Simulation summary

RPBE//rev-vdW-DF2 gives Ir(211): BH2OC(CF3)(CHC(CF3)(O))* -> BHOC(CF3)(CHC(CF3)(O))* + H* (remark: the barrier may be far too high, as the path may not begin at the reactant's lowest pose) a TS energy vs. gas-phase reactant of -0.13 eV.
RPBE//rev-vdW-DF2 predicts that the reaction SiF2I2* → SiFI2* + F* on Si-terminated NiSi2(111) (remark: only an estimate, as no saddle converged) has a TS energy vs. gas-phase reactant of 1.01 eV.